r²SCAN+rVV10 predicts that SrBi3O6 (space group R-3) has a width of the hyperbolic energy window of 0.96 eV, a CIELAB chroma of 3, a L* value of 49, a colour coordinate a* of 2, a CIELAB b* of 2 and an α_sol (flat surface) of 77 %.
r²SCAN+rVV10 predicts that a Tl2Cu2SnTe4(110) slab (space group Ibam) has an E_surf of 0.31 J/m².
Meep, on r²SCAN gives BiPtSe (space group P2_13) a contrast of the reticle's dense line/space pattern of 94.3 % and a reticle-induced offset in best focus between two pitches of 8.7 nm.
r²SCAN predicts that Li2Pt3Ge (space group P4332) has a crystal density of 11.48 g/cm³, a decomposition energy ΔEd (compound minus competing phases) of 28 meV atom⁻¹, a crystal binding energy relative to isolated atoms of 4.62 eV atom⁻¹ and a DOS at the Fermi level of 0.34 per eV per atom.
r²SCAN+rVV10 predicts that In2SbTe (space group P4/mmm) has a formation energy from the elements of -0.25 eV atom⁻¹.
derived from AMSET without the carriers' screening of phonons (r²SCAN's bands fitted to HSE06's, with spin-orbit coupling), and from the phonons' Boltzmann equation (r²SCAN+rVV10) predicts that clinopyroxene MgGeO3 (space group C2/c) has a dimensionless figure of merit at 300 K, optimised over hole concentration, using the computed phonon thermal conductivity of 0.0048.
r²SCAN predicts that Hf2ZrN4 (space group Cmcm) has a phononic thermal conductivity κph parallel to the crystallographic a axis at 300 K from the BTE at the r2SCAN level of 19.64 W m-1 K-1, a r2SCAN lattice thermal conductivity κL in the b direction at 300 K from the phonon Boltzmann equation of 9.60 W m-1 K-1, a lattice thermal conductivity κL in the c direction at 300 K from the phonon BTE with the r2SCAN functional of 8.22 W m-1 K-1, a Λ50 at 300 K (phonon BTE, r2SCAN) of 18.3 nm, an isotopically pure average lattice thermal conductivity at 300 K (r2SCAN, BTE) of 12.64 W m-1 K-1 and a proportion of the scattering of heat-conducting phonons due to four-phonon processes at 300 K with the r²SCAN meta-GGA of 10.8 %.
isotropic Eliashberg theory in r²SCAN gives Zr2NiAs (space group P2_1/m) a superconducting critical temperature Tc from the isotropic Eliashberg equations of 0.1 K.
r²SCAN predicts that Ba3Si4P6 (space group P2_1/m) has a shear modulus of elasticity of 34 GPa and a tensile modulus of 86 GPa.
Boltzmann equation in r²SCAN, with Br's mass set to 126.9 predicts that Tb7RhBr12 (space group R-3) (temperature: 300, mass of: Br, mass: 126.9) has an average lattice thermal conductivity at 300 K (BTE, r2SCAN) with the atomic mass of one element changed of 0.50 W m-1 K-1, a lattice thermal conductivity along the most conductive direction at 300 K (BTE, r2SCAN, atomic mass of one element changed) of 0.53 W m-1 K-1, a lowest directional κL at 300 K (r2SCAN, phonon BTE, mass of one element altered) of 0.48 W m-1 K-1, a lattice thermal conductivity anisotropy κ_max/κ_min at 300 K with one element's mass changed (BTE, r2SCAN) of 1.12, a direction-averaged κL at 300 K without isotope scattering (r2SCAN phonon BTE, modified atomic mass for one element) of 0.50 W m-1 K-1 and an average phonon linewidth-to-frequency ratio at 300 K from the r2SCAN Boltzmann transport equation with the mass of one element modified of 3.20 %.
r²SCAN+rVV10 gives Ac3PbC (space group Pm-3m) a formation energy from the elements of -0.38 eV atom⁻¹.
vdW-DF3-opt2 predicts that La5N4Cl (space group C2/m) has a crystal density of 6.70 g/cm³, a decomposition energy ΔEd (compound minus competing phases) of 20 meV atom⁻¹ and a DOS at the Fermi level of 0.30 per eV per atom.
Measurements on ZnO (F-43m) find a band gap of 3.27 eV (zinc blende). HSE predicts that B3 ZnO has a theoretical bandgap of 2.40 eV.
r²SCAN+U gives the (010) surface of alpha-MnMoO4 (space group C2/m) an E_surf of 0.36 J/m².
r²SCAN+D4 predicts that Y2SCl2 (space group R-3m) has a formation energy from the elements of -2.39 eV atom⁻¹.
r²SCAN+rVV10 gives InSiAs (space group Imm2) a net magnetic moment μ of 0.00 Bohr magnetons per atom.
HSE gives ReP3 (space group Pnma) a theoretical smallest direct gap of 0.55 eV.
the Bethe-Salpeter equation for an X-ray absorption spectrum (on r²SCAN's bands) predicts that stannite Cu2BeSnS4 has a BSE absorption cross-section at the first Be K-edge peak of 7.90 Mb.
r²SCAN gives Cd2FeSbO6 (space group P2_1/c) (temperature: 300) a r2SCAN BTE 4ph share of heat-carrying phonon scattering at T = 300 K of 13.7 % and a Λ50 at 300 K (phonon BTE, r2SCAN) of 47.3 nm.
r²SCAN predicts that a MnFe8(11-23) slab (space group R-3) has a workfunction of 3.86 eV.
r²SCAN gives Na2Sr3Pd (space group Cmmm) a ρph(300 K) along the most conductive axis of 13.70 μΩ·cm.
r²SCAN gives hexagonal antiperovskite NaBa3N a V/N of 44.0 Å³/atom.
HSE predicts that Ba9Ge4O (space group I4/m) has a theoretical bandgap of 0.43 eV.
r²SCAN0 gives BiAl(BO3)2 (space group C2) a theoretical bandgap of 6.72 eV.